Computed values

Crystal & Space group & Case & Method & Remark & Result \\
\hline
Sr2PbO2S2 & C2/m & - & WC & - & theoretical smallest direct gap 1.446 eV \\
Y3PdIn5 & P-62m & +1.5% uniaxial strain along [1-100], other dimensions held & HISS & - & density of states within about 0.2 eV of the Fermi level 0.240 states/eV per atom; energy relative to the unstrained cell 2.245 meV/atom; uniaxial stress, positive in tension 1.972 GPa \\
tetragonal In2PAs & P-4m2, no. 115 & - & WC & doubtful: it includes the strain energy of another functional's geometry & energy relative to the P3m1 structure -7.04 meV/atom \\
tetragonal MnFe4Co2Ni & I4/mmm, no. 139 & - & r²SCAN & - & bulk modulus 181 GPa \\
rhombohedral Y8Te3 & R-3m, no. 166 & pressure: 2 GPa & r²SCAN & - & lattice constant a 3.908 Å; lattice constant c 77.70 Å; density 5.304 g/cm³; mean distance to the nearest neighbour 3.215 Å; shortest distance from Y to its first shell of neighbours 3.008 Å; longest distance from Y to its first shell of neighbours 3.908 Å \\
tetragonal La2AsPO8 & I-4, no. 82 & - & HSE & - & lattice constant a 5.094 Å; lattice constant c 11.86 Å; density 5.522 g/cm³; mean distance to the nearest neighbour 1.763 Å; shortest distance from P to its first shell of neighbours 1.547 Å; longest distance from P to its first shell of neighbours 1.547 Å \\
tetragonal MnRh5Ag2 & I4/mmm, no. 139 & - & r²SCAN & not the ground state & density of states within about 0.2 eV of the Fermi level 1.018 states/eV per atom; spin polarisation near the Fermi level 38.89 %; largest spin moment on one atom 3.705 μB \\
CdHgS2 & R3m & +1.5% biaxial strain in the (10-10) plane & HSE & - & lattice constant c 20.73 Å; density 6.003 g/cm³; mean distance to the nearest neighbour 2.564 Å; shortest distance from S to its first shell of neighbours 2.556 Å; longest distance from S to its first shell of neighbours 2.576 Å; strain normal to the (10-10) plane -1.583 % \\
rhombohedral Pb4CdSe3Te2 & R-3m, no. 166 & - & DFT-LDA & - & hole mass (harmonic mean over directions) 0.224 m_e \\
tetragonal Ag5In2Sn & I4/mmm, no. 139 & - & PET-OMat-S (machine-learned potential) & - & lowest optical phonon at the zone centre (negative if imaginary) -42.39 cm⁻¹ \\
tetragonal NaAlSiO4 & I-4, no. 82 & - & vdW-DF2 & doubtful & hole mass (harmonic mean over directions) 5.691 m_e \\
rhombohedral HfZr7C4O & R3m, no. 160 & - & r²SCAN & - & elastic constant C33 270.5 GPa; elastic constant C44 59.90 GPa; Poisson's ratio (Hill average) 0.270; longitudinal speed of sound in a polycrystal 6.140 km/s; transverse speed of sound in a polycrystal 3.446 km/s; elastic Debye temperature 456.4 K \\
Cu3In2Sb & P4/mmm & - & OFR2 & - & density of states within about 0.2 eV of the Fermi level 0.357 states/eV per atom \\
rhombohedral ZnAl4As4S & R3m, no. 160 & (0001) plane strained biaxially by -2.4% & HSE & - & lattice constant a 3.898 Å; lattice constant c 49.29 Å; density 3.879 g/cm³; mean distance to the nearest neighbour 2.385 Å; shortest distance from Zn to its first shell of neighbours 2.411 Å; longest distance from Zn to its first shell of neighbours 2.418 Å \\
tetragonal CuBS2 & I-42d, no. 122 & (100) plane strained biaxially by +0.8% & HSE & - & volume 14.2 Å³/atom \\
ScWRu & Imma & - & MACE-MPA-0 (machine-learned potential) & - & volume 17.6 Å³/atom \\
tetragonal Ca4CuO5 & I4/m, no. 87 & - & r²SCAN & - & net magnetic moment 0.10 μB/atom \\
AgSc2CSn & P4/mmm & - & BEEF-vdW & - & density of states within about 0.2 eV of the Fermi level 0.410 states/eV per atom; shear modulus (Hill average) 53.11 GPa; Young's modulus (Hill average) 133.3 GPa; elastic constant C11 192.2 GPa; elastic constant C12 46.49 GPa; elastic constant C13 49.25 GPa \\
monoclinic Mn2HfZr2S8 & C2/m, no. 12 & - & PET-OMat-S (machine-learned potential) & - & formation energy -1.23 eV/atom \\
orthorhombic MnRu3Co2 & Amm2, no. 38 & - & BLYP & - & density of states within about 0.2 eV of the Fermi level 1.159 states/eV per atom \\
monoclinic CuInSe2 & C2/m, no. 12 & ordered P2/m structure with 50% unlike-atom pairs & PET-OMat-S (machine-learned potential) & - & energy relative to the R-3m order 0.024 meV/atom \\
rhombohedral Al3PO7 & R3m, no. 160 & - & DFT-LDA & - & hole mass (harmonic mean over directions) 2.726 m_e \\
monoclinic Li5PO5 & C2/m, no. 12 & - & HSE & - & volume 7.9 Å³/atom \\
rhombohedral InGaSSe & R3m, no. 160 & (0001) in-plane biaxial strain of +1.6%, no out-of-plane cell relaxation & GW (G0W0@r2SCAN) & - & theoretical smallest direct gap 1.492 eV \\